[RPBE ΔSCF on r2SCAN+rVV10 geometries] uncovered (111) face of iridium, surface Ir atom (bonded to H and 9 Ir; level with the adsorbate-free surface's top heavy atom; one of 2 alike) beside reacted PH3 (split into PH2 (on Ir) and H (on Ir)), coverage 0.98 per nm² (remark: its lab check passed, but had no case like this; other products may be lower): core-level Ir 4f7/2 binding energy (from the Fermi level, calibrated to one measured line) = 60.31 eV, core-level Ir 4f7/2 binding-energy shift (relative to the substrate's own line) = -0.50 eV